At the r2SCAN+rVV10 level, a shorted capacitor of wurtzite ZnO (0001) between Ti(0001) electrodes (8 cation planes thick, hcp Ti strained to fit the film, single domain, planes counted from the interface that the polarization points away from) (remark: not checked against measurements; an electrode reconstructed; an interface reacted) shows a mean cation Bader charge in cation plane 7 of 0.95 e and a mean cation Bader charge in cation plane 8 of -0.24 e.
At the r2SCAN+rVV10 level, a wurtzite-phase Al0.67Sc0.33N(0001) layer between two molybdenum (110) contacts held at the same potential (8 cation planes thick, ordered alloy with zigzag chains of the rarer cation, bcc Mo strained to fit the film, single domain, with Si in place of all the outermost cations at its top interface, polarized toward the top interface, planes counted from the interface that the polarization points away from) (remark: not checked against measurements) shows a mean cation Bader charge in cation plane 7 of 2.24 e and a mean cation Bader charge in cation plane 8 of 1.62 e.
According to r2SCAN+rVV10, a tetragonal P4mm BaTiO3(001) ferroelectric capacitor with Fe(001) electrodes under short-circuit boundary conditions (16 cation planes thick, ending in TiO2 below and BaO above, bcc Fe strained to fit the film, abrupt single-domain model, polarized away from the top interface, planes counted from the interface that the polarization points away from) (remark: not checked against measurements) has a mean cation Bader charge in cation plane 7 of 1.56 e, a mean cation Bader charge in cation plane 8 of 2.29 e, a mean cation Bader charge in cation plane 9 of 1.56 e, a mean cation Bader charge in cation plane 10 of 2.29 e, a mean cation Bader charge in cation plane 11 of 1.56 e and a mean cation Bader charge in cation plane 12 of 2.29 e.